HSE gives Al4SiO8 (C2/m) ((001) biaxial strain, ε∥ = -3.6%, ε⊥ = 0) a calculated VBM–CBM gap of 7.44 eV. Experimentally, unstrained Al4SiO8 (mullite, Pbam) has a band gap of 7.7 eV (single crystal, 2:1-mullite).
B1WC predicts that silver tetracyanoborate (AgBC4N4) (P-43m) (at 1.5 gigapascals) has a calculated VBM–CBM gap of 5.76 eV.